At the transition-state theory on rev-vdW-DF2//r2SCAN+rVV10 level, the reaction [C6H5N]H* + MoO2Cl2 → [C6H5N]MoO2Cl* + HCl at a full inhibitor layer of aniline (bound by aniline + OH* → C6H6N* + H2O; 2.3 per nm²), less one molecule per cell, on hydroxylated m-ZrO<sub>2</sub>(-111) slab carrying 4.5 bridging OH per nm² (1.33 nm² surface unit cell, gas-phase pressure of 10 Pa) (remark: not checked against measurements; an upper limit; with estimated vibrations) shows a log10 of the net rate per site in s⁻¹, ignoring competing reactions (250 °C) of 4.2, a log10 of the net rate per site in s⁻¹, ignoring competing reactions (400 °C) of 4.2 and a log10 of the net rate per site in s⁻¹, ignoring competing reactions (550 °C) of 4.1.